With PBEsol on r²SCAN+rVV10 geometries, we obtain for Mg_Ga at the 180° (10$\bar{1}$0) domain wall in wurtzite GaN (zigzag inversion domain boundary (IDB*), charge state q = -1, one defect per 197 Å² of wall, planar wall motion) (remark: not checked against measurements) a domain-wall motion barrier without the defect, for the same wall area of 6.432 eV.
Calculations on La_Hf–V_O complex at the 180° (100) domain wall in orthorhombic Pca2_1 Hf$_{0.5}$Zr$_{0.5}$O$_{2}$ (tetragonal pattern preserved, polar layers aligned, layered cation ordering along c, charge state +1, defect at (0, 0, 0) and (0.25, -0.25, 0.25) in the nonpolar parent cell, 3-fold coordinated O site, one defect per 51 Å² of wall area, wall motion with O remaining inside its cation tetrahedron) with r²SCAN on r²SCAN+rVV10 geometries (remark: not checked against measurements; depends on the cell's width) yield a domain-wall motion barrier without the defect, for the same wall area of 0.292 eV.